DFT results

Compound, System, Method, Remark, Result
m-HfO2, "Hf self-interstitial, total magnetic moment 1 μB for q = +3 and 0 μB for q = +2", r²SCAN, such values missed their lab check, "spectral width of the emission at T = 0 K (e⁻ capture, initial q = +3) 0.40 eV"
the gas-phase dissociative electron attachment e⁻ + W(vinyl)Cl5 → WCl5⁻ + C2H3, -, B2GP-PLYP-D3(BJ)//ωB97X-D3(BJ), not checked against measurements, thermodynamic threshold energy at 0 K -1.65 eV
bare Mo(110), "CF3COOH adsorbed, 1.12 nm² cell", r2SCAN+rVV10, -, "change in surface dipole moment per simulation cell upon adsorption (positive when its positive end faces outward) -0.04 e Å; Δφ on adsorption 0.04 eV; zero-point energy correction to the adsorption energy -0.02 eV; adsorption entropy ΔS_ads at 250 °C and 1 bar, harmonic approximation -199 J/(mol K)"
Al2O3/Si(001) stack, "Si dangling bond (backed by three Si) (charge -1; 0.2 Å into the Si from the interface; nearest its centre are Si at 0.0 Å, Si at 2.4 Å and Si at 2.4 Å) in a stack", PBEsol on HSE06 geometries, atoms' shifts narrowly missed their lab check; one small model of the interface, "defect-induced Si 2p core-level binding energy shift (initial-state approximation, mean of 2 atoms at 4.0 Å from the defect centre) -0.34 eV; O 1s ΔBE due to the defect (initial state, single atom, r = 4.0 Å from the defect centre) -0.22 eV; O 1s ΔBE due to the defect (initial state, single atom, r = 4.1 Å from the defect centre) -0.32 eV; defect-induced Si 2p core-level binding energy shift (initial-state approximation, mean of 2 atoms at 4.2 Å from the defect centre) -0.29 eV; O 1s ΔBE due to the defect (initial state, single atom, r = 4.3 Å from the defect centre) -0.30 eV; Al 2p ΔBE due to the defect (initial state, single atom, r = 4.3 Å from the defect centre) -0.20 eV"
Si-H-terminated α-cristobalite SiO2(101) (4.9 groups/nm²), "reaction Si-H* + SiMe3(NMe2) → Si-SiMe3* + HNMe2 (SiMe3(NMe2) = (dimethylamino)trimethylsilane), 1.63 nm² surface unit cell", optB88-vdW//r2SCAN+rVV10, not checked against measurements, "reaction energy to the adsorbed products, relative to the separated reactants 0.13 eV; overall energy change of reaction from isolated reactants to isolated products 0.38 eV; desorption energy E_des of the gas-phase product 0.25 eV"
"hexafluoroacetylacetone (enol) adsorbed on Ru(0001), with a quarter layer of O in hcp hollows (2×2)", "coverage 0.99 per nm², intact", vdW-DF2, -, shortest C_ads–Ru_surf bond distance 2.22 Å
ZrO2 (Pca2₁), "on a (001) polar-phase template at +3% epitaxial strain, each phase in its own minimum-energy orientation", r²SCAN, not checked against measurements, "energy difference from the polar Pca2_1 film, E − E_film(Pca2_1) -19.7 meV per formula unit"
gas-phase dissociative attachment (e + Al(NH2)3 → NH2⁻ + Al(NH2)2), -, r2SCAN-D4//ωB97X-D3(BJ), not checked against measurements, thermodynamic threshold energy at 0 K 3.79 eV
"S occupying Mo sites at a symmetric tilt boundary in C11b MoSi2 (boundary plane (112), tilt axis [1-10])", solute coverage 4.89 atoms/nm², r2SCAN + Landauer transport, "this method missed its lab check on pure metals' clean boundaries; the functionals differ widely on the added resistance; may not be converged; sensitive to the cell, as the crystal has few channels", RA_doped − RA_clean 17.2 fΩ m²; Sharvin-corrected specific resistance 32.1 fΩ m²; average reflection probability R 80.7 %; Landauer conductance per unit area 0.02514 ×10¹⁵ S/m²
V_O near the SiO2/4H-SiC(1-100) interface, "within a-SiO2, 4.6 Å beyond interface 2, first shell of 2 Si", HISS, one site in one model; shallow levels aren't counted, stable charge state at the VBM of 4H-SiC 2 e; stable charge state for EF at the 4H-SiC conduction band minimum 0.00 e
third intermediate in the aqueous cleavage of the Si-N bond of Si(NH2)2F-NHSiH3 (a cluster model of silicon nitride) by acid hydrolysis with H3O⁺, "3 further explicit waters, etchant at 1 mol/L, associative path; at this point: adduct", ωB97M-V/SMD//B3LYP-D4, -, WBI of the Si–N bond to the leaving group 0.76; IAO charge on the central Si atom 1.85 e; intrinsic atomic orbital (IAO) charge of the departing nitrogen -1.19 e; bond order (Wiberg) of the new Si–O linkage 0.78
fluorosilicate glass (SiOF) with 7% F (modelled as Si36F8O68), "reaction Si-O + HCl → Si-Cl + H-O of one molecule with one Si-O bond, at one 1.62 Å bond picked for a low transition state, with the attacked Si bonded to 4 O, and the leaving O to 2 Si at an angle of 131° to the bond", transition-state theory on r2SCAN+rVV10, "not checked against measurements; the glass is a bond-switching model; may be several orders of magnitude too high; rough, as the saddle's unstable mode wasn't resolved; leaves out any barrier to the bond's final parting; a higher saddle may lie on the way; no tunnelling or back reaction", "log10(k/s⁻¹) at 25 °C, with the molecule already next to the bond -8.9; log10 of the rate in s⁻¹, normalized per bond, at the equilibrium gas loading for 1 bar and 25 °C -10.2"